HSE06 gives the (1 0 0) face of Rb2PdH4 (P4_2/mnm, no. 136) (11.6 Å thick film) a calculated band-gap energy of 4.06 eV.
optB86b-vdW gives MoWPt4Si6 (Pm) a calculated band-gap energy of 0.00 eV.
HSE06 predicts that Ir4CuGa3 (Fmmm, no. 69) has a calculated band-gap energy of 0.00 eV.
PBEsol gives IrPb4 (P4/nbm, no. 125) a calculated band-gap energy of 0.00 eV.